Simulation summary

[PBEsol] tetragonal HfNbSr2O6 [P4/mmm], P = 8 GPa: N(E) within ~0.2 eV of EF = 0.212 states/eV per atom